Within rev-vdW-DF2, a layer of atomic O on the Ru(0001) surface (5.2 O atoms/nm²) (remark: this method missed its lab check on pure metals) is found to have a mean adsorption energy per O atom (O taken from gaseous H2O minus H2, negative if exothermic) of -0.44 eV.
a layer of atomic O on the Si-terminated CoSi2(111) surface (θ_O = 4.0 atoms/nm²) was studied in RPBE on rescaled rev-vdW-DF2 geometries (remark: the same calculation in rev-vdW-DF2 missed its lab check on pure metals; the thin clean slab is slightly more stable with its upper planes slid), where its mean adsorption energy per O atom (O taken from gaseous H2O minus H2, negative if exothermic) equals 0.05 eV.
Within r2SCAN+rVV10 on rescaled rev-vdW-DF2 geometries, a layer of atomic O on the Ir(111) surface (θ_O = 5.2 atoms/nm²) (remark: the same calculation in rev-vdW-DF2 missed its lab check on pure metals) is found to have a mean adsorption energy per O atom (O taken from gaseous H2O minus H2, negative if exothermic) of 0.60 eV.
a layer of atomic O on the Ni-terminated δ-Ni2Si(100) surface (axes b < a < c, 9.6 O atoms/nm²) was studied in rev-vdW-DF2 (remark: this method missed its lab check on pure metals; the clean slab may be magnetic; metastable, as a structure with another adatom moved lies lower), where its mean adsorption energy per O atom (O taken from gaseous H2O minus H2, negative if exothermic) equals 0.11 eV.
Within RPBE on rescaled rev-vdW-DF2 geometries, a layer of atomic O on the Al/Co-terminated CoAl(110) surface (θ_O = 10.3 atoms/nm²) (remark: the same calculation in rev-vdW-DF2 missed its lab check on pure metals; magnetic, but relaxed without spin) is found to have a mean adsorption energy per O atom (O taken from gaseous H2O minus H2, negative if exothermic) of -0.53 eV.
Within rev-vdW-DF2, a layer of atomic O on the Rh(111) surface (θ_O = 5.3 atoms/nm²) (remark: this method missed its lab check on pure metals) is found to have a mean adsorption energy per O atom (O taken from gaseous H2O minus H2, negative if exothermic) of 0.28 eV.
a layer of atomic O on the Si-terminated NiSi2(111) surface (θ_O = 5.9 atoms/nm²) was studied in BEEF-vdW on rescaled rev-vdW-DF2 geometries (remark: the same calculation in rev-vdW-DF2 missed its lab check on pure metals; the layer reconstructs the surface, and other reconstructions may be lower; metastable, as a structure with a displaced host atom lies lower), where its mean adsorption energy per O atom (O taken from gaseous H2O minus H2, negative if exothermic) equals -0.40 eV.
a layer of atomic O on the Cu(111) surface (θ_O = 5.9 atoms/nm²) was studied in r2SCAN+rVV10 on rescaled rev-vdW-DF2 geometries (remark: the same calculation in rev-vdW-DF2 missed its lab check on pure metals), where its mean adsorption energy per O atom (O taken from gaseous H2O minus H2, negative if exothermic) equals 0.66 eV.
a layer of atomic O on the Al-terminated Al3Ta(110) surface (θ_O = 4.3 atoms/nm²) was studied in rev-vdW-DF2 (remark: this method missed its lab check on pure metals), where its mean adsorption energy per O atom (O taken from gaseous H2O minus H2, negative if exothermic) equals -1.76 eV.
Within RPBE on rescaled rev-vdW-DF2 geometries, a layer of atomic O on the Al/Rh-terminated RhAl(110) surface (θ_O = 10.6 atoms/nm²) (remark: the same calculation in rev-vdW-DF2 missed its lab check on pure metals; the layer reconstructs the surface, and other reconstructions may be lower) is found to have a mean adsorption energy per O atom (O taken from gaseous H2O minus H2, negative if exothermic) of -0.15 eV.
Within BEEF-vdW on rescaled rev-vdW-DF2 geometries, a layer of atomic O on the Al-terminated γ-TiAl(110) surface (indices of the four-atom cell, 4.4 O atoms/nm²) (remark: the same calculation in rev-vdW-DF2 missed its lab check on pure metals) is found to have a mean adsorption energy per O atom (O taken from gaseous H2O minus H2, negative if exothermic) of -1.82 eV.